Task: estimate the PET-OMAD-S (machine-learned potential) result for the barium strontium tungsten oxide Ba2SrWO6 in I4/m.
Answer: volume 15.6 Å³/atom

Q: What does hybrid DFT (HSE06) give for In3AlAs3Bi in R3m?
A: The energy of formation is -0.26 eV/atom.

Task: estimate the DFT (r2SCAN) result for the yttrium germanide YGe3 in Pm-3m (remark: doubtful).
Answer: mean Fermi velocity 7.704 10⁵ m/s

Q: What does optPBE-vdW give for black P (sheared by +1.5% between the [100] and [001] axes)?
A: The lowest optical phonon at the zone centre (negative if imaginary) is 133.4 cm⁻¹.

Q: What does r2SCAN+rVV10 give for TaNb6Pd in I4/mmm?
A: The volume is 17.5 Å³/atom.

Q: What does DFT (r2SCAN) give for the barium lutetium palladium phosphide BaLuPd2P2 in P-3m1 (in the BaLaPd2P2 lattice)?
A: The resistivity times mean free path, ρλ (along c) is 2327 10⁻¹⁶ Ω m².

Q: What does MACE-MPA-0 (machine-learned potential) give for the cesium zinc phosphide CsZn4P3 in P4/mmm?
A: The energy of formation is -0.31 eV/atom.

Q: What does DFT-PBEsol give for LiPr2O3H in Immm?
A: The density of states within about 0.2 eV of the Fermi level is 2.098 states/eV per atom, the spin polarisation near the Fermi level is 99.53 % and the largest spin moment on one atom is 1.830 μB.

Q: What does vdW-DF-cx give for the strontium calcium sulfide SrCaS2 in R-3m?
A: The hole mass (harmonic mean over directions) is 0.487 m_e.

Q: What does DFT (r2SCAN) give for the Rh-Pd compound RhPd5 in P4/mmm (ε_biax = -3% in the (100) plane)?
A: The lowest optical phonon at the zone centre (negative if imaginary) is 74.65 cm⁻¹.

Task: estimate the HSE12s result for LaSc2Cu in P4mm.
Answer: computed band gap 0.00 eV

Task: estimate the MGGAC result for MgYInSiO6 in R3.
Answer: hole mass (harmonic mean over directions) 2.378 m_e

Task: estimate the optB86b-vdW result for the Mg-La-Ag compound Mg2LaAg in F-43m.
Answer: lowest optical phonon at the zone centre (negative if imaginary) 90.84 cm⁻¹

Task: estimate the PBEsol+DMFT result for PdCoO2 delafossite (ε_biax = -1.6% in the (10-10) plane).
Answer: largest lasting moment of a d shell in the paramagnet 0.083 μB, largest instantaneous moment of a d shell 1.028 μB and mass enhancement of the quasiparticles 1.216

Q: What does AM05 give for antiperovskite Co3InN?
A: The volume is 10.8 Å³/atom.

Task: estimate the PET-OMat-S (machine-learned potential) result for LaYRu2Ge2Si4 in Amm2.
Answer: energy of formation -0.64 eV/atom